[r2SCAN] Zr3Pt2N2 (R-3m): shear modulus G = 67 GPa, modulus of elasticity in tension = 180 GPa
[r2SCAN] Sn3PdK (I4mm, #107): shear modulus G = 13 GPa, modulus of elasticity in tension = 37 GPa
[r2SCAN+U] γ-MoCuO4 (P-1, #2): shear modulus G = 40 GPa, modulus of elasticity in tension = 104 GPa
[r2SCAN+rVV10] H2BrI (Pmn2_1, #31): shear modulus G = 5 GPa, modulus of elasticity in tension = 12 GPa
[r2SCAN+U] V3Ca5O13 (P-3, #147): shear modulus G = 26 GPa, modulus of elasticity in tension = 69 GPa
[r2SCAN] CuY2LuO6 (P-1, #2): shear modulus G = 72 GPa, modulus of elasticity in tension = 189 GPa
[r2SCAN+rVV10] Cd2Ca4As2Se3 (P-3m1, #164): shear modulus G = 35 GPa, modulus of elasticity in tension = 87 GPa
[r2SCAN] ZrW4Al (P4/nmm): shear modulus G = 82 GPa, modulus of elasticity in tension = 216 GPa
[r2SCAN] CaBiMgO6As (Pnma, #62): shear modulus G = 39 GPa, modulus of elasticity in tension = 100 GPa
[r2SCAN] ZrGeSi (Cmcm, #63): shear modulus G = 89 GPa, modulus of elasticity in tension = 215 GPa
[r2SCAN] Al4RhRu3Sc2 (P4/mmm, #123): shear modulus G = 85 GPa, modulus of elasticity in tension = 217 GPa
[r2SCAN] Fe2As (R-3m, #166): shear modulus G = 50 GPa, modulus of elasticity in tension = 130 GPa